DFT results

With r2SCAN+rVV10, we obtain for a Pca2_1 HfO2 (101) slab in vacuum (8 cation layers) (polar axis c, at -1.5% biaxial strain, bare) (remark: not checked against measurements; includes the effect of the field from its faces' net charge; it may have no barrier to the lower form; only metastable) an excess energy per surface area (mean of both faces, relative to the equally strained crystal) of 2.419 J/m², an energy relative to the bulk monoclinic (P21/c) phase without strain of 731.6 meV per cation and an energy above the lowest structure found for this film of 28 meV per cation.
Calculations on a freestanding (011)-oriented antipolar Pbca ZrO2 thin film with a thickness of 3 cation layers (indexed on a 10.1 × 5.3 × 5.1 Å cell, bare) with LDA on r2SCAN+rVV10 geometries (remark: not checked against measurements; the film left that phase as it relaxed, and what it became depends on the search) yield an excess energy per surface area (mean of both faces, relative to the crystal) of 1.478 J/m² and an energy relative to the bulk monoclinic (P21/c) phase of 1159.0 meV per cation.